DFT results

Formula & Space group & experiment & Functional & Shear modulus [GPa] & Young's modulus [GPa] \\
\hline
Sc4Ti2CO3N2 & P-3m1 & - & r²SCAN & 140 & 342 \\
Co13Pt3 & Pmm2 & - & r²SCAN & 89 & 236 \\
GeSbSe & Pnna & - & r2SCAN+rVV10 & 12 & 31 \\
TlBiSe2 & Fd-3m & - & r2SCAN+rVV10 & 24 & 61 \\
P2S7 & P-1 & - & r2SCAN+rVV10 & 9 & 22 \\
Li2CoO3 & Fddd & - & r2SCAN+U & 95 & 229 \\
Fe3Si4O12 & P-1 & - & r2SCAN+U+rVV10 & 35.7 & 92.2 \\
V4As3 & Cmcm & - & PBEsol & 87 & 222 \\
YZr5O9Se2F & Pmm2 & - & r²SCAN & 53 & 130 \\
B-Ta2O5 & C2/c & Ta2O5 (amorphous): Young's modulus = 140 GPa (film); Ta2O5 (phase not stated): shear modulus = 58 GPa (effective C44 of textured sputtered film, surface acoustic waves) & r2SCAN+rVV10 & 79 & 199 \\
B3O3N & P63/m & - & r²SCAN & 209 & 514 \\
BaFe2O4 & R-3m & - & r²SCAN & 18 & 50 \\